K2In2SiGe3O12 (No. 1) | SevenNet-0 (machine-learned potential) | formation enthalpy -1.9 eV atom⁻¹
Zn2GeO4 (Cmmm) | r²SCAN | formation enthalpy -1.7 eV atom⁻¹
H2InIBr4 (P1) | r²SCAN+D4 | formation enthalpy -0.7 eV atom⁻¹
In5Ga2P7 (No. 160) | PBEsol | formation enthalpy -0.2 eV atom⁻¹